CsSeO4 (P-1, triclinic)
functional: HISS
remark: without LO-TO splitting
maximum zone-center phonon frequency (no LO-TO splitting): 1048 1/cm

La4NiPt3Si4 (C2), at 0.5 GPa
functional: MACE-MPA-0 (machine-learned potential)
remark: without LO-TO splitting
maximum zone-center phonon frequency (no LO-TO splitting): 296 1/cm